## In_Hf near the a-HfO2/a-InGa3Zn2O8 interface, 5.7 Å from interface 1 in a-HfO2, coordinated by 7 O
hybrid DFT (HSE06) results
remark: one site in one model; this method missed its lab check
a_iso (17O, atom with the most spin, q = 0): -62.0 MHz

## near-interface V_O–N defect in the a-SiO2/β-Ga2O3(-201) stack, interface 1, 1.0 Å deep in β-Ga2O3
hybrid DFT (HSE06) results
remark: one site in one model; this method missed its lab check
a_iso (17O, atom with the most spin, q = +1): -23.1 MHz

## Ga vacancy with added H near the interface of amorphous HfO2 on amorphous InGaZnO4, 1.0 Å deep in a-InGaZnO4, measured from interface 1
hybrid DFT (HSE06) results
remark: one site in one model; this method missed its lab check
a_iso (17O, atom with the most spin, q = -1): -51.9 MHz

## O interstitial near the amorphous HfO2/amorphous In2O3 interface, distance to interface 2 = 0.3 Å, in a-HfO2, local coordination 1 Hf + 2 O at q = +2, 3 Hf at q = -2
hybrid DFT (HSE06) results
remark: one site in one model; its depth differs with its charge; this method missed its lab check
a_iso (17O, atom with the most spin, q = -1): -67.9 MHz